Calculated properties

DFT (PBE) run on CdZn2O3 (P3m1), neutral O vacancy (site 1 of 6), 36-atom cell finished: calculated widest DOS gap near the Fermi level E_F = 0.534 eV, calculated E_LUMO − E_HOMO = 0.534 eV
DFT (LDA) run on TaSnSe4 (P2/m, No. 10), atomically thin sheet, 2 layers finished: workfunction = 5.60 eV
DFT (PBEsol) run on CdAl2SO3 (R-3m, No. 166) finished: cell volume per atom = 12.3 A^3/atom
DFT (PBEsol) run on GeSi11 (Cm, No. 8), neutral vacant Si site (site 11 of 11), 36-atom cell finished: calculated E_LUMO − E_HOMO = 0.000 eV